interstitial B at the coincidence interface of C54 TiSi2(001) with Ta-terminated WC-type TaN(0001), one solute atom per 1.38 nm², matched at 7:19 surface cells, rotated by 4.2°, TaN strained by -1.2% and -1.8%, with a the shortest axis and c the longest by PBEsol (remark: not checked against measurements; an idealized interface, with no sites tried inside the TaN) => energy of the solute at its most stable segregation site minus that at an interstitial site in bulk TiSi₂ -1.03 eV
Ga-doped wurtzite Al₀.₈₃Sc₀.₁₇N with Ga on 16.7% of cation sites, fully relaxed, single Al₃₂Sc₈Ga₈N₄₈ SQS by r²SCAN => piezoelectrically stiffened longitudinal sound velocity along the c axis 9.29 km/s
CCCHCCHCC* → CCHCCHCC* + C* on Ru(101̄5) by r2SCAN+rVV10//rev-vdW-DF2 (remark: not checked against measurements) => reaction energy E_rxn, non-interacting separate adsorbates -0.29 eV
the reaction cyclo[CH(SiI)CHCHCHCH]* → (Cp)* + SiI* on Si-terminated NiSi2(111) by optB88-vdW//rev-vdW-DF2 (remark: the same calculation in rev-vdW-DF2 missed its lab check) => barrier height from the adsorbed reactant to the transition state 0.44 eV
wurtzite AlN, nitrogen on the aluminum site (N_Al), charge +1, spin 1/2, about Cs symmetry, nucleus: Al with 4 N at 1.85 to 1.98 Å, 2.8 Å from the atom with the most spin, mean of 2 alike by HSE06 (remark: the isotropic part lacks core polarization) => ²⁷Al isotropic hyperfine coupling constant 33.1 MHz, axial hyperfine coupling constant b of ²⁷Al with A∥ = a + 2b 3.36 MHz
the reaction SiClI3* → SiI3* + Cl* on Si-terminated PtSi(011) (axes b < a < c) by harmonic transition-state theory on rev-vdW-DF2 (remark: this method missed its lab check on barriers; the path may rise further; it probably has a faster way to split; only an estimate, as no saddle converged) => log10 of the reaction probability per incident gas molecule at 300 °C 0.0
non-crystalline In-Zn oxide of metal composition In:Zn = 5:1, O atom (bonded to 2 In and 2 Zn; 4.00 Å from the defect) at an O vacancy (charge +2; the missing O was bonded to 4 In and 1 Zn; nearest metals Zn at 2.2 Å, In at 2.5 Å, In at 2.6 Å, In at 2.7 Å and In at 2.8 Å) by r²SCAN (remark: not checked against measurements; a learned potential made the glass; without the cell's charged background, about 0.2 eV higher per unit of positive charge; with the core hole its sign may differ) => initial-state contribution to the O 1s binding energy shift from the average over O atoms in the defect-free film -0.04 eV, O 1s BE shift (initial state only, same atom, defective minus pristine) 0.03 eV
α-cristobalite SiO2(101) with 4.9 single silanols per nm², C atom (in C6H17HfN2O; bonded to 2 H, N and C; one of 2 alike) of the adsorbed product of the step O-Hf(NEtMe)3* + H2O → O-Hf(NEtMe)2(OH)* + HNEtMe (earlier: Hf(NEtMe)4 binds at O-H and loses NEtMe as HNEtMe), coverage 0.61 per nm² by r2SCAN ΔSCF on r2SCAN+rVV10 geometries (remark: not checked against measurements; the product may have lower forms) => E_B(C 1s) − E_B(C 1s of C bonded to 2 H, N and C in gas-phase Hf(NEtMe)4) -0.25 eV, initial-state part of the C 1s shift (relative to C bonded to 2 H, N and C in gaseous Hf(NEtMe)4) 0.34 eV, final-state (screening) part of the C 1s shift (relative to C bonded to 2 H, N and C in gaseous Hf(NEtMe)4) -0.59 eV
solid TiCl4, molecular crystal, space group P21/c, 4 formula units per primitive cell by rev-vdW-DF2 (remark: this method missed its lab check on differences between like compounds) => ΔZPE of sublimation -1.7 kJ mol⁻¹
clean RuAl(110), surface Ru atom (bonded to 6 Al and 4 Ru, and to 2 Cl of the adsorbate; 0.2 Å above the adsorbate-free surface's top heavy atom) beside reacted NbCl5 (split into Cl3Nb (on Al and Ru) and 2 × Cl (on Al and Ru)), coverage = 1.00/nm2 by r2SCAN on r2SCAN+rVV10 geometries (remark: other products may be lower) => atoms-in-molecules (AIM) charge on Ru in the ground state -1.16 e, q_Bader(Ru) with the core hole (hole charge included) -1.07 e
cassiterite (SnO₂), silver in an interstitial position (Agᵢ) by r2SCAN with HSE06 band edges + a hydrogenic model with r2SCAN's band mass (remark: a lower state may be missing; less sure for a partly filled d or f shell; the host's gap may be too narrow) => donor level (+1/0) above E_v 2.83 eV, donor level (+1/0) below E_c 0.02 eV
hydroxyl-terminated α-Al₂O₃(0001), 15.3 bridging OH per nm², reaction O-H* + TiCl4 → O-TiCl3* + HCl (first ligand exchange), surface supercell of 1.37 nm² by r2SCAN+rVV10 => zero-point correction to the activation barrier (from an intermediate) -0.10 eV, ZPE correction to the transition state energy, referenced to the separated reactants -0.13 eV, zero-point correction to E_ads before reaction -0.03 eV, ZPE(separated products) − ZPE(separated reactants) -0.14 eV
pristine W(110), reaction SiMe2(C2H4CF3)(NMe2) → C7H15F3NSi* + H* (by C-H scission; SiMe2(C2H4CF3)(NMe2) = (dimethylamino)dimethyl(3,3,3-trifluoropropyl)silane), supercell area of 1.13 nm² by r2SCAN+rVV10 (remark: this method missed its lab check on barriers) => transition-state energy relative to the adsorbed state 0.32 eV, saddle-point energy relative to the isolated reactants -1.22 eV
CF₄ adsorbate on a bare m-ZrO₂(1̄11) slab, non-dissociative adsorption, θ = 0.75 nm⁻² by HSE06-D3//r2SCAN+rVV10 (remark: not checked against measurements) => energy of adsorption, negative when adsorption is favorable -0.29 eV
interstitial O at the coincidence interface of Si-terminated CoSi2(111) with two sheets of graphene, one solute atom per 1.10 nm², matched at 3:7 surface cells, rotated by 10.9°, graphene strained by 0.1% and 0.1% by RPBE+D4 (remark: the same calculation in r2SCAN missed its lab check; an idealized interface, with no sites tried inside the graphene) => Rice-Wang strengthening energy per solute atom (negative if embrittling) with the solute on the graphene fracture surface 3.52 eV
amorphous HfO₂ with 6.7 OH per 100 Å² of surface, benzotriazole adsorbed, supercell area of 1.19 nm² by r2SCAN+rVV10 (remark: one patch of a glass that a learned potential made) => shortest distance from the molecule's N to the surface's Hf 2.47 Å, shortest distance from the molecule's N to the surface's H 1.94 Å, shortest distance from the molecule's H to the surface's O 2.02 Å, q_Bader of the adsorbed molecule 0.05 e